Calculated properties

Ga₆Se₃Te₂S, isolated sheet / PW91 (remark: doubtful) / VBM depth below vacuum: 5.70 eV
Ti₄CrFe₂Ni (R3m), neutral Cr antisite on the Ni site (Cr_Ni), 32 atoms per supercell, pure elements as reference / PBE / defect formation energy: 0.85 eV